First-principles data

Task: estimate the HSE06 result for the neutral Te vacancy (V_Te) (site 3 of 4) in monoclinic Cd4ZnSeTe4 [Cm, #8] (30 atoms per supercell, pure elements as reference) (remark: doubtful: it includes the strain energy of another functional's geometry).
Answer: formation energy 2.7 eV

Task: estimate the HSE06 result for a neutral Sn-on-Au antisite defect (Sn_Au) (site 3 of 4) in tetragonal Au9Ag2Sn [P4/mmm, #123] (24 atoms per supercell, pure elements as reference) (remark: doubtful: it includes the strain energy of another functional's geometry).
Answer: formation energy -0.2 eV